Simulation summary

* the reaction Al(N(CH3)2)3* → Al(N(CH3)2)2* + N(CH3)2* on Al-terminated Ni2Al3(10-11): r²SCAN+rVV10//rev-vdW-DF2 (remark: this method puts whole depositions too far uphill) reaction energy (each species adsorbed separately) -0.32 eV
* Ge-site-doped SiGe (F-43m) with 3.7×10²⁰ Zn atoms per cm³ (1.56% of that sublattice), chemically ordered alloy, periodic neutral impurities, r2SCAN lattice of the undoped host, spin-orbit coupling neglected: TASK on r²SCAN geometries (remark: not checked against measurements) calculated band gap of the undoped host 1.106 eV
* GaMe3 adsorbed on chlorinated α-Al2O3(0001), with 5.1 terminal Cl and 5.1 bridging OH per nm², molecular adsorption, coverage 0.73 nm⁻²: r²SCAN+rVV10 (remark: not checked against measurements) adsorption energy (negative if bound) -0.46 eV
* HfZrO4 (Pc), Mg on Hf's site next to interstitial H, net spin 1 μB at charge +2 and 0 μB at charge +1, in a metastable form at charge +1: HISS (remark: the host also self-traps holes; such barriers missed their lab check, and real ones can be far lower) classical capture barrier from the configuration-coordinate curves (hole capture at charge +1) 0.03 eV, Marcus capture barrier (hole capture at charge +1) 0.02 eV